DFT results

hybrid DFT (HSE06) gives BaNi2Pb2O7 in I4/mmm (remark: not the ground state) a volume of 13.2 Å³ per atom.
DFT (r2SCAN) predicts that V6PtZn in Pm-3 has a volume of 13.5 Å³ per atom.
MACE-MPA-0 (machine-learned potential) gives Sc3Cu2Zn in P4/mmm, no. 123 a shear modulus (Hill average) of 43.07 GPa, a Young's modulus (Hill average) of 107.7 GPa, an elastic constant C11 of 116.6 GPa, an elastic constant C12 of 50.09 GPa, an elastic constant C13 of 50.04 GPa and an elastic constant C33 of 113.8 GPa.
hybrid DFT (HSE06) predicts that Cd3Nd in Fm-3m, no. 225 (remark: not the ground state; doubtful: the run may have ended in a false, metastable or unconverged electronic or spin state) has a net magnetic moment of 0.98 μB per atom.
PET-OMAD-S (machine-learned potential) gives CsNaCdSe2 in I-4m2 a bulk modulus of 21 GPa.
DFT (PBEsol) gives RuAl3 in Pm-3n an electron-phonon coupling constant λ of 0.322 and an electrons' mean free path at 300 K of 9.439 nm.
r²SCAN+rVV10 predicts that Ti4Se7S in Cm has a density of 4.859 g/cm³, a mean distance to the nearest neighbour of 2.514 Å, a lattice constant a of 25.47 Å, a lattice constant b of 3.520 Å, a lattice constant c of 6.092 Å and a β of the conventional cell of 103.8 °.
DFT (r2SCAN) gives In2Ga2AsP3 in P3m1, no. 156 (remark: without LO-TO splitting) a highest zone-center phonon frequency of 364 cm⁻¹.